With HSE06//r²SCAN+rVV10, we obtain for the removal of one surface atom as SiF3(g) on monolayer-H-terminated 4H-SiC(000-1), one H per surface C atom, after adsorbing 4.1 HF per nm² (0.98 nm² surface cell) (remark: not checked against measurements; a rebuilt layer, which a real surface needn't reach; an upper bound; on the hexagonally stacked one of this polytype's two terraces) an energy of removal at the most favourable site found, using surface ligands where any are needed of 3.82 eV.